Within GGA-PBEsol, orthorhombic Ca1 In2 Pd1(001) surface (space group Cmcm) (film thickness 15.5 Å) is found to have a density of states within about 0.2 eV of the Fermi level of 0.542 states/eV per atom.
Within GGA-PBEsol, tetragonal Al3 Au1 Y4 (space group P4/mmm) is found to have a density of states within about 0.2 eV of the Fermi level of 0.688 states/eV per atom, a shear modulus (Hill average) of 34.50 GPa, a Young's modulus (Hill average) of 89.43 GPa, an elastic constant C11 of 98.74 GPa, an elastic constant C12 of 59.31 GPa and an elastic constant C13 of 63.19 GPa.
Within r2SCAN+rVV10+SOC, hexagonal La1 Pd1 Si1(11$\bar{2}$0) surface (space group P6$_3$/mmc) (film thickness 4.2 Å) is found to have a density of states within about 0.2 eV of the Fermi level of 1.094 states/eV per atom.
Within r²SCAN, rhombohedral Ir1 La1 Ni2(11$\bar{2}$0) surface (space group R3m) (film thickness 6.3 Å) is found to have a density of states within about 0.2 eV of the Fermi level of 0.901 states/eV per atom.
hexagonal Sn3 Sr1 Ti1(11$\bar{2}$0) surface (space group P6$_3$/mmc) (film thickness 10.4 Å) was studied in HSE06, where its density of states within about 0.2 eV of the Fermi level equals 0.482 states/eV per atom.
Within r²SCAN, orthorhombic Co1 Fe2 Mn3(010) surface (space group Cmm2) (film thickness 5.9 Å) is found to have a density of states within about 0.2 eV of the Fermi level of 0.723 states/eV per atom, a spin polarisation near the Fermi level of -56.98 % and a largest spin moment on one atom of 4.065 μB.
A (001) film of ZrTaSi (about 7 Å thick (on the ordered crystal's own axes), with Nb for the outermost Zr) was studied in HSE03+SOC, where its density of states within about 0.2 eV of the Fermi level equals 0.373 states/eV per atom.
Within HSE06, a (001)-oriented slab of Ir2 Y5 (around 7 angstroms thick, outermost iridium swapped out for ruthenium) is found to have a density of states within about 0.2 eV of the Fermi level of 0.608 states/eV per atom.